Simulation summary

Within r2SCAN+rVV10, C8H6CrO4 (P-1) is found to have an electron occupation of the 2p subshell per oxygen atom of 4.4 and a VBM-referenced center of mass of the occupied O 2p partial DOS of -6.27 eV.